[PBEsol on HSE06 geometries] bixbyite In₂O₃, defect pair of F in an interstitial position and a substitutional Mo impurity at the In site, charge 0, spin 1, on the In site with 6 O at a mean 2.19 Å, about C1 symmetry, nucleus: In with 6 O at 2.11 to 2.21 Å, 3.41 Å from the atom with the most spin: ¹¹⁵In nuclear quadrupole coupling constant = 181 MHz, net unpaired spin inside the atomic Voronoi polyhedron = 0.010 electrons
[PBEsol on HSE06 geometries] m-HfO₂, defect pair of a substitutional Y impurity at the Hf site and a substitutional In impurity at the Hf site, charge -1, spin 1/2, about C1 symmetry, nucleus: In with 7 O at 2.08 to 2.50 Å, part of the defect, 2.5 Å from the atom with the most spin (remark: this charge is never the stable one): ¹¹⁵In nuclear quadrupole coupling constant = 143 MHz, net unpaired spin inside the atomic Voronoi polyhedron = 0.000 electrons
[PBEsol on HSE06 geometries] monoclinic InGaZnO₄ (P2/m), substitutional vanadium impurity at the Ga site, Ga and Zn ordered in rows, charge 0, spin 1, about Cs symmetry, nucleus: In with 6 O at 2.15 to 2.21 Å, 3.63 Å from the atom with the most spin, mean of 2 alike: ¹¹⁵In nuclear quadrupole coupling constant = 145 MHz, net unpaired spin inside the atomic Voronoi polyhedron = 0.005 electrons